First-principles data

We ran DFT-LDA on SiTiW [P4/nmm, #129] and found that its density of states N(E) averaged over approximately E_F ± 0.2 eV is 0.653 states/eV per atom.

When CGe2Sn3 [I-4m2, #119] is calculated with WC, the density of states N(E) averaged over approximately E_F ± 0.2 eV is 0.160 states/eV per atom.

We ran r2SCAN meta-GGA on ordered Ga0.25Al0.75P0.25Sb0.75 [R3m, #160] and found that its density of states N(E) averaged over approximately E_F ± 0.2 eV is 0.029 states/eV per atom.

When CaYCu4 [F-43m] is calculated with rSCAN, the density of states N(E) averaged over approximately E_F ± 0.2 eV is 0.535 states/eV per atom.

We ran PBEsol+SOC on HfW3 [P4/mmm] and found that its density of states N(E) averaged over approximately E_F ± 0.2 eV is 0.803 states/eV per atom and its average electron speed at the Fermi level is 5.476 10⁵ m/s.

We ran r2SCAN meta-GGA on Al4Sr [I4/mmm, #139] (using the SrMg4 cell parameters) and found that its density of states N(E) averaged over approximately E_F ± 0.2 eV is 0.549 states/eV per atom, its polarization-averaged intraband plasma energy is 5.705 eV, its unscreened plasma energy in the basal plane is 5.093 eV, its Drude plasma energy ħω_p along the c axis is 6.765 eV, its ρ_0λ averaged over transport directions is 13.27 10⁻¹⁶ Ω m² and its ρ_0λ within the basal plane is 17.09 10⁻¹⁶ Ω m².

When Rh7Ti [Fm-3m, #225] (+3% equibiaxial strain in (001)) is calculated with r2SCAN meta-GGA, the density of states N(E) averaged over approximately E_F ± 0.2 eV is 0.918 states/eV per atom, the E_strain is 30.08 meV/atom and the mean in-plane stress σ_∥ (positive = tensile) is 10.95 GPa.

When CuGeLaY [Amm2, #38] is calculated with optB88-vdW, the density of states N(E) averaged over approximately E_F ± 0.2 eV is 0.938 states/eV per atom and the average electron speed at the Fermi level is 2.463 10⁵ m/s.